According to DFT-r2SCAN, TiNiSi4 in R-3m (+1.5% uniaxial strain along [11-20]) (remark: without LO-TO splitting) has a highest-frequency Γ mode without LO–TO splitting of 422 cm⁻¹.
At the DFT-r2SCAN level, Al<sub>2</sub>S<sub>5</sub>SeZn<sub>3</sub> in R3, no. 146 (ε<sub>biax</sub> = -1.5% in the (0001) plane, all other strains zero) (remark: without LO-TO splitting) shows a highest-frequency Γ mode without LO–TO splitting of 445 cm⁻¹.
At the DFT-r2SCAN level, CPbSi<sub>8</sub> in R3m, no. 160 (remark: without LO-TO splitting) shows a highest-frequency Γ mode without LO–TO splitting of 731 cm⁻¹.
At the DFT-r2SCAN level, AsCu<sub>3</sub>Se<sub>4</sub> in P-43m, no. 215 (at 0.5 GPa) (remark: without LO-TO splitting) shows a highest-frequency Γ mode without LO–TO splitting of 216 cm⁻¹.
According to vdW-DF3-opt1, PdTa in P4/nmm, no. 129 (remark: without LO-TO splitting) has a highest-frequency Γ mode without LO–TO splitting of 194 cm⁻¹.
At the DFT-r2SCAN level, AsSbSnSr<sub>2</sub> in P2<sub>1</sub>/m, no. 11 (remark: without LO-TO splitting) shows a highest-frequency Γ mode without LO–TO splitting of 194 cm⁻¹.
At the DFT (LDA) level, Te<sub>2</sub>TlY in R3m, no. 160 (remark: without LO-TO splitting) shows a highest-frequency Γ mode without LO–TO splitting of 180 cm⁻¹.
According to SevenNet-l3i5 (machine-learned potential), Cu<sub>2</sub>GaInS<sub>2</sub>Se<sub>2</sub> in Fmm2, no. 42 (remark: without LO-TO splitting) has a highest-frequency Γ mode without LO–TO splitting of 296 cm⁻¹.
At the DFT-r2SCAN level, Hf<sub>3</sub>N<sub>3</sub>Nb in R3m, no. 160 (remark: without LO-TO splitting) shows a highest-frequency Γ mode without LO–TO splitting of 569 cm⁻¹.
At the SevenNet-l3i5+D3(BJ) (machine-learned potential) level, HfRhBi in F-43m (remark: without LO-TO splitting) shows a highest-frequency Γ mode without LO–TO splitting of 176 cm⁻¹.
At the PET-OMat-S (machine-learned potential) level, AgCuHgSe<sub>4</sub>Si in I-4, no. 82 (remark: without LO-TO splitting) shows a highest-frequency Γ mode without LO–TO splitting of 378 cm⁻¹.
According to DFT-HSE06, AlCGaLaMn<sub>2</sub> in P4mm, no. 99 (remark: doubtful; without LO-TO splitting) has a highest-frequency Γ mode without LO–TO splitting of 428 cm⁻¹.